B2GP-PLYP-D3(BJ)//ωB97X-D3(BJ) gives the gas-phase ion-pair formation e⁻ + Sn(OH)(OiPr) → Sn(OiPr)⁺ + OH⁻ + e⁻ (remark: not checked against measurements) a thermochemical reaction threshold ΔE(0 K) of 8.56 eV.

r²SCAN+rVV10 gives a surface Ru atom (bonded to 9 Ru, and to Nb of the adsorbate; 0.1 Å below the adsorbate-free surface's top heavy atom) beside intact adsorbed NbCl5 on bare Ru(0001) (coverage 0.99 per nm²) a smallest bond length d(Ru–Ru) of 2.54 Å, a length of the longest ruthenium–ruthenium bond of 2.76 Å and a d(Ru–Nb_ads) of 2.47 Å.

r²SCAN-D4//PBE0-D3(BJ) predicts that the gas-phase reaction Ba(Me-amd)2 → Ba(Me-amd) + Me-amd (Me-amd: N,N'-dimethylacetamidinato) (remark: not checked against measurements) has a bond dissociation enthalpy, ΔH_298 of 350.4 kJ mol⁻¹.

r²SCAN predicts that an O atom (bonded to 2 In and 1 Zn; 2.90 Å from the defect) at interstitial H (charge -1; as a hydroxyl; nearest metals In at 2.5 Å, Zn at 2.6 Å, In at 2.6 Å, Ga at 2.8 Å and Zn at 2.8 Å) in melt-quenched amorphous InGaZnO4 (quench rate 3 K/ps) (remark: such values missed their lab check; a learned potential made the glass; it may ionize in a larger cell; metals trap two of the electrons, and in HSE06 such forms are almost never as stable as charge +1) has an electric quadrupole coupling constant C_Q of the O-17 nucleus of 4.47 MHz and an electric field gradient asymmetry parameter of 0.57.

HSE06-D3(BJ)//r²SCAN+rVV10 predicts that the reaction O-H* + EtI → O-C2H5* + HI (EtI = iodoethane) on amorphous HfO2 with 6.7 OH/nm² (surface cell area 1.19 nm²) (remark: not checked against measurements; one patch of a glass that a learned potential made) has a reaction energy from the separated reactants to the adsorbed products of -0.28 eV, a reaction energy from the separated reactants to the separated products of 0.29 eV and a reaction energy for desorption of the gaseous product of 0.57 eV.

GGA-PBEsol gives Gd-doped wurtzite AlN with Gd on 4.17% of cation sites (zero stress, one Al46Gd2N48 SQS supercell, coherent switching path through the planar layered-hexagonal structure) (remark: the same calculation in r2SCAN+rVV10 missed its lab check; real films switch at far lower fields) an intrinsic Ec from the steepest slope of the path (forward) of 26.3 MV/cm and a backward intrinsic coercive field (maximum-slope estimate from the switching path) of 26.8 MV/cm.

transition-state theory on optB88-vdW//r²SCAN+rVV10 predicts that the reaction O-H* + Hf(MeCp)2Me(OMe) → O-Hf(MeCp)2Me* + MeOH (Hf(MeCp)2Me(OMe) = methoxo(methyl)bis(methylcyclopentadienyl)hafnium) on amorphous WO3 with an OH density of 4.1 nm⁻², as a model of native W oxide (surface cell area 1.46 nm², p = 10 Pa) (remark: r2SCAN+rVV10 missed its lab check on sticking probabilities; an upper limit; no saddle was found; one patch of a glass that a learned potential made) has a log10 of the site-normalised net rate (s⁻¹) at 150 °C, parallel reactions not considered of 4.1, a log10 of the site-normalised net rate (s⁻¹) at 250 °C, parallel reactions not considered of 4.1, a log10 of the site-normalised net rate (s⁻¹) at 350 °C, parallel reactions not considered of 4.0 and a log10 of the site-normalised net rate (s⁻¹) at 450 °C, parallel reactions not considered of 4.0.

GGA-PBEsol gives Ca-doped tetragonal (P42/nmc) HfO2 with Ca on 6.25% of cation sites and compensating vacancies on 3.12% of O sites (on a (001) polar-phase template at 0% epitaxial strain, in its own energetically favored orientation, one Hf30Ca2O62 quasirandom configuration) (remark: not checked against measurements; the tetragonal cell is distorted, and is tetragonal only on average) an orientationally averaged ε∞ of 5.01.